Calculated properties

When single Cr adatom on a free-standing pristine GaSe monolayer is calculated with r2SCAN+rVV10 (remark: this method missed its lab check), the E_ads at the most favorable site, referenced to the isolated atom, positive for binding is 1.25 eV, the ETS (through-sheet penetration, free atom = 0) is -0.22 eV, the energy at the most stable site relative to bulk Cr is 2.49 eV and the transition-state energy of through-layer migration, bulk chromium as reference is 3.53 eV.
When Cu/1H-MoSe2 free-standing monolayer with a four-Se vacancy cluster made of two adjacent empty columns (one Cu atom) is calculated with HSE06+rVV10 on r2SCAN+rVV10 geometries (remark: the same calculation in r2SCAN+rVV10 missed its lab check), the E_ads at the most favorable site, referenced to the isolated atom, positive for binding is 3.37 eV, the ETS (through-sheet penetration, free atom = 0) is -1.91 eV, the ΔE_min (ref. adatom on pristine sheet) is -2.11 eV and the saddle-point energy for permeation through the sheet, relative to an adatom on the pristine sheet is -0.65 eV.